Computed values

Calculations on an O vacancy holding one H (charge 0; as H on metal; the missing O was bonded to 2 In, 1 Ga and 1 Zn; nearest metals In at 1.9 Å, In at 2.0 Å, In at 2.6 Å, In at 2.8 Å and Ga at 3.4 Å) in amorphous phase of In-Ga-Zn-O with 2:3:1 cation stoichiometry with HSE06 on r²SCAN geometries (remark: not checked against measurements; a learned potential made the glass; this form is never the stable one in HSE06) yield a root-mean-square width of the entire electron spin resonance spectrum arising from indium, gallium and hydrogen hyperfine interactions of 228.7 mT, a square root of the second central moment of the full EPR spectrum due to In, Ga and H hyperfine interactions without the nucleus contributing most of 86.1 mT and a spin-density participation ratio normalised to a cell of about 170 atoms of 0.049. With HSE06 on r²SCAN geometries, we obtain for an O atom (bonded to 1 In and 3 Zn at 1.96 to 2.09 Å) in InGaZnO<sub>4</sub> with an amorphous structure (defect-free, quenched sample 5) (remark: such values missed their lab check; a learned potential made the glass) a ¹⁷O quadrupole coupling C_Q (eQV_zz/h) of -2.56 MHz.